Calculations on PtLa2Se (space group R-3m) with PBEsol yield a product of resistivity and electron mean free path in the ab plane of 25.82 10⁻¹⁶ Ω m², a ρ × λ parallel to the c axis of 65.94 10⁻¹⁶ Ω m², a Poisson's ratio (Voigt–Reuss–Hill average) of 0.333, a longitudinal acoustic velocity (polycrystalline average) of 3.579 km/s, a shear sound speed (polycrystalline) of 1.792 km/s and a Debye temperature from elastic constants of 198.6 K.
With PBEsol, we obtain for NiCuHf (space group I4mm) (keeping the HfPdNi lattice) a product of resistivity and electron mean free path in the ab plane of 12.77 10⁻¹⁶ Ω m² and a ρ × λ parallel to the c axis of 16.24 10⁻¹⁶ Ω m².
With PBEsol, we obtain for SrSn2 (space group I41/amd) a product of resistivity and electron mean free path in the ab plane of 23.28 10⁻¹⁶ Ω m², a ρ × λ parallel to the c axis of 18.51 10⁻¹⁶ Ω m², a Poisson's ratio (Voigt–Reuss–Hill average) of 0.351, a longitudinal acoustic velocity (polycrystalline average) of 3.126 km/s, a shear sound speed (polycrystalline) of 1.498 km/s and a Debye temperature from elastic constants of 157.8 K.
With GAM, we obtain for fluorite-type NiSi2 (+2.4% biaxial strain parallel to (111)) a product of resistivity and electron mean free path in the ab plane of 11.65 10⁻¹⁶ Ω m² and a ρ × λ parallel to the c axis of 13.51 10⁻¹⁶ Ω m².
With PBEsol, we obtain for IrCoSi4 (space group R-3m) a product of resistivity and electron mean free path in the ab plane of 9.301 10⁻¹⁶ Ω m², a ρ × λ parallel to the c axis of 19.71 10⁻¹⁶ Ω m², a Poisson's ratio (Voigt–Reuss–Hill average) of 0.386, a longitudinal acoustic velocity (polycrystalline average) of 5.850 km/s, a shear sound speed (polycrystalline) of 2.520 km/s and a Debye temperature from elastic constants of 353.2 K.
With SCAN+rVV10, we obtain for Pt (space group Fm-3m) (+1% uniaxial strain along [111]) a product of resistivity and electron mean free path in the ab plane of 3.393 10⁻¹⁶ Ω m², a ρ × λ parallel to the c axis of 3.591 10⁻¹⁶ Ω m², an energy difference ΔE with respect to the unstrained lattice of 0.447 meV per atom and a tension-positive uniaxial stress of 1.235 GPa.
With PBEsol, we obtain for Ti2TaZn (space group P4/mmm) a product of resistivity and electron mean free path in the ab plane of 6.026 10⁻¹⁶ Ω m² and a ρ × λ parallel to the c axis of 12.96 10⁻¹⁶ Ω m².
Calculations on AlAu2In (space group P4/mmm) with PBEsol yield a product of resistivity and electron mean free path in the ab plane of 8.251 10⁻¹⁶ Ω m² and a ρ × λ parallel to the c axis of 6.961 10⁻¹⁶ Ω m².
Calculations on YBaTe2 (space group P4/mmm) with r2SCAN yield a product of resistivity and electron mean free path in the ab plane of 23.08 10⁻¹⁶ Ω m² and a ρ × λ parallel to the c axis of 25.16 10⁻¹⁶ Ω m².
Calculations on Y2ScAg (space group P4mm) (on the lattice of Y2ScZn) with PBEsol yield a product of resistivity and electron mean free path in the ab plane of 10.50 10⁻¹⁶ Ω m² and a ρ × λ parallel to the c axis of 21.17 10⁻¹⁶ Ω m².
Calculations on La2PSe (space group P4/mmm) (on the lattice of La2AsSe) with PBEsol yield a product of resistivity and electron mean free path in the ab plane of 20.14 10⁻¹⁶ Ω m² and a ρ × λ parallel to the c axis of 20.27 10⁻¹⁶ Ω m².
With PBEsol, we obtain for Zn2Nb3 (space group I4/mmm) a product of resistivity and electron mean free path in the ab plane of 9.864 10⁻¹⁶ Ω m², a ρ × λ parallel to the c axis of 10.59 10⁻¹⁶ Ω m² and a Poisson's ratio (Voigt–Reuss–Hill average) of 0.426.
With PBEsol, we obtain for In2RhPt (space group P4/mmm) a product of resistivity and electron mean free path in the ab plane of 17.30 10⁻¹⁶ Ω m², a ρ × λ parallel to the c axis of 7.338 10⁻¹⁶ Ω m², a Poisson's ratio (Voigt–Reuss–Hill average) of 0.362, a longitudinal acoustic velocity (polycrystalline average) of 4.277 km/s, a shear sound speed (polycrystalline) of 1.986 km/s and a Debye temperature from elastic constants of 260.2 K.
Calculations on CuCdLa2 (space group P4/mmm) with r2SCAN yield a product of resistivity and electron mean free path in the ab plane of 14.29 10⁻¹⁶ Ω m² and a ρ × λ parallel to the c axis of 15.61 10⁻¹⁶ Ω m².
Calculations on WNi2Au (space group P4/mmm) with r²SCAN+rVV10 yield a product of resistivity and electron mean free path in the ab plane of 7.786 10⁻¹⁶ Ω m² and a ρ × λ parallel to the c axis of 10.35 10⁻¹⁶ Ω m².
Calculations on AuCuBa2 (space group R3m) (keeping the Ba2CuZn lattice) with r2SCAN yield a product of resistivity and electron mean free path in the ab plane of 41.09 10⁻¹⁶ Ω m² and a ρ × λ parallel to the c axis of 35.29 10⁻¹⁶ Ω m².